Calculated properties

- Na4PdGeO6 (C2): r²SCAN Bader volume averaged over Na sites 7.5 Å³, Bader volume averaged over Pd sites 11.6 Å³, Bader volume averaged over Ge sites 6.5 Å³, Bader volume averaged over O sites 13.4 Å³
- HfV<sub>14</sub>W (Cmmm): r²SCAN Bader volume averaged over Hf sites 15.6 Å³, Bader volume averaged over V sites 13.5 Å³, Bader volume averaged over W sites 22.6 Å³
- C<sub>6</sub>H<sub>5</sub>Cl<sub>2</sub>NO (P2<sub>1</sub>/c): r²SCAN+rVV10 Bader volume averaged over C sites 9.2 Å³, Bader volume averaged over H sites 4.7 Å³, Bader volume averaged over O sites 16.8 Å³, Bader volume averaged over N sites 12.6 Å³, Bader volume averaged over Cl sites 31.7 Å³
- Ca<sub>2</sub>Ni<sub>3</sub>CuP<sub>4</sub> (P-4m2): r²SCAN Bader volume averaged over Ca sites 12.2 Å³, Bader volume averaged over Ni sites 12.5 Å³, Bader volume averaged over Cu sites 12.5 Å³, Bader volume averaged over P sites 18.0 Å³
- Ca3Pt2As3 (Cmcm): r²SCAN Bader volume averaged over Ca sites 13.8 Å³, Bader volume averaged over Pt sites 27.2 Å³, Bader volume averaged over As sites 26.5 Å³
- NiPt<sub>2</sub>Zn (Pmmm): r²SCAN Bader volume averaged over Ni sites 10.1 Å³, Bader volume averaged over Pt sites 17.4 Å³, Bader volume averaged over Zn sites 9.9 Å³
- MnSb4O6Cl2 (P212121): r²SCAN+U Bader volume averaged over Mn sites 11.3 Å³, Bader volume averaged over Sb sites 20.6 Å³, Bader volume averaged over O sites 15.0 Å³, Bader volume averaged over Cl sites 29.0 Å³
- Sr<sub>3</sub>Pt<sub>3</sub>Zn<sub>2</sub> (Cmcm): r²SCAN Bader volume averaged over Sr sites 19.3 Å³, Bader volume averaged over Pt sites 31.1 Å³, Bader volume averaged over Zn sites 16.8 Å³
- LaScIrO6 (P-31c): r²SCAN Bader volume averaged over La sites 19.3 Å³, Bader volume averaged over Sc sites 8.3 Å³, Bader volume averaged over Ir sites 10.6 Å³, Bader volume averaged over O sites 14.5 Å³
- NiCoTe4 (P2/m): r²SCAN+rVV10 Bader volume averaged over Ni sites 12.6 Å³, Bader volume averaged over Co sites 12.1 Å³, Bader volume averaged over Te sites 27.8 Å³
- Mn<sub>2</sub>Fe<sub>4</sub>Ge<sub>2</sub>C (Fmmm): r²SCAN Bader volume averaged over Mn sites 10.6 Å³, Bader volume averaged over Fe sites 11.2 Å³, Bader volume averaged over Ge sites 16.8 Å³, Bader volume averaged over C sites 9.2 Å³
- Ba<sub>4</sub>As<sub>2</sub>O (Cmce): r²SCAN+rVV10 Bader volume averaged over Ba sites 28.8 Å³, Bader volume averaged over As sites 48.4 Å³, Bader volume averaged over O sites 16.0 Å³
- SrAl<sub>2</sub>O<sub>4</sub> (Ama2): r²SCAN Bader volume averaged over Sr sites 18.2 Å³, Bader volume averaged over Al sites 3.5 Å³, Bader volume averaged over O sites 17.8 Å³
- La<sub>4</sub>GeSbS<sub>2</sub> (P2/m): r²SCAN+rVV10 Bader volume averaged over La sites 23.6 Å³, Bader volume averaged over Ge sites 36.5 Å³, Bader volume averaged over Sb sites 40.8 Å³, Bader volume averaged over S sites 30.6 Å³
- CaMgPtGa (C2/m): r²SCAN Bader volume averaged over Ca sites 14.5 Å³, Bader volume averaged over Mg sites 12.2 Å³, Bader volume averaged over Pt sites 37.3 Å³, Bader volume averaged over Ga sites 20.0 Å³
- Sc<sub>7</sub>Fe<sub>2</sub>Se<sub>2</sub> (Imm2): r²SCAN Bader volume averaged over Sc sites 13.7 Å³, Bader volume averaged over Fe sites 32.6 Å³, Bader volume averaged over Se sites 29.5 Å³
- BaIrZn<sub>2</sub>Sn (P4/mmm): r²SCAN Bader volume averaged over Ba sites 28.6 Å³, Bader volume averaged over Ir sites 25.7 Å³, Bader volume averaged over Zn sites 20.2 Å³, Bader volume averaged over Sn sites 28.8 Å³
- Sc<sub>6</sub>Mo<sub>7</sub> (R-3m): r²SCAN Bader volume averaged over Sc sites 13.0 Å³, Bader volume averaged over Mo sites 24.0 Å³
- LaInBr<sub>4</sub> (R-3m): r²SCAN+rVV10 Bader volume averaged over La sites 21.7 Å³, Bader volume averaged over In sites 29.9 Å³, Bader volume averaged over Br sites 36.8 Å³
- Pt<sub>4</sub>Cu<sub>3</sub> (C2/m): r²SCAN Bader volume averaged over Pt sites 16.2 Å³, Bader volume averaged over Cu sites 10.5 Å³
- Ba3ZnPu2O9 (P-3m1): r²SCAN+U Bader volume averaged over Ba sites 23.2 Å³, Bader volume averaged over Zn sites 8.9 Å³, Bader volume averaged over Pu sites 14.1 Å³, Bader volume averaged over O sites 13.8 Å³
- Cs<sub>3</sub>TlTh<sub>2</sub>Te<sub>6</sub> (C2/m): r²SCAN+rVV10 Bader volume averaged over Cs sites 41.3 Å³, Bader volume averaged over Tl sites 33.9 Å³, Bader volume averaged over Th sites 24.8 Å³, Bader volume averaged over Te sites 51.0 Å³
- YBe<sub>2</sub>B<sub>4</sub>O<sub>8</sub>(BO<sub>3</sub>) (Pna2<sub>1</sub>): r²SCAN Bader volume averaged over Y sites 12.8 Å³, Bader volume averaged over Be sites 1.3 Å³, Bader volume averaged over B sites 1.5 Å³, Bader volume averaged over O sites 14.7 Å³
- vacancy-ordered double perovskite Rb<sub>2</sub>TeCl<sub>6</sub> (Fm-3m): r²SCAN+rVV10 Bader volume averaged over Rb sites 28.3 Å³, Bader volume averaged over Te sites 16.6 Å³, Bader volume averaged over Cl sites 31.3 Å³
- HgCdGeO<sub>4</sub> (Cmcm): r²SCAN Bader volume averaged over Hg sites 19.2 Å³, Bader volume averaged over Cd sites 14.1 Å³, Bader volume averaged over Ge sites 7.8 Å³, Bader volume averaged over O sites 13.5 Å³
- YPtZn<sub>2</sub>Ga (Imm2): r²SCAN Bader volume averaged over Y sites 15.7 Å³, Bader volume averaged over Pt sites 25.6 Å³, Bader volume averaged over Zn sites 16.3 Å³, Bader volume averaged over Ga sites 16.8 Å³
- RuPdCuGe (F-43m): r²SCAN Bader volume averaged over Ru sites 15.5 Å³, Bader volume averaged over Pd sites 15.0 Å³, Bader volume averaged over Cu sites 10.4 Å³, Bader volume averaged over Ge sites 12.5 Å³
- Ca3TeS2 (Immm): r²SCAN+rVV10 Bader volume averaged over Ca sites 13.8 Å³, Bader volume averaged over Te sites 44.2 Å³, Bader volume averaged over S sites 34.8 Å³
- Sm<sub>6</sub>Co<sub>2</sub>In (Immm): r²SCAN Bader volume averaged over Sm sites 25.4 Å³, Bader volume averaged over Co sites 24.6 Å³, Bader volume averaged over In sites 40.1 Å³
- Ti6PdN (P-1): r²SCAN Bader volume averaged over Ti sites 13.8 Å³, Bader volume averaged over Pd sites 27.1 Å³, Bader volume averaged over N sites 11.1 Å³
- Sc4Ru7Si6 (Im-3m): r²SCAN Bader volume averaged over Sc sites 9.9 Å³, Bader volume averaged over Ru sites 17.8 Å³, Bader volume averaged over Si sites 15.1 Å³
- RhPd<sub>7</sub>Pt<sub>4</sub> (P-3m1): r²SCAN Bader volume averaged over Rh sites 14.5 Å³, Bader volume averaged over Pd sites 14.4 Å³, Bader volume averaged over Pt sites 16.1 Å³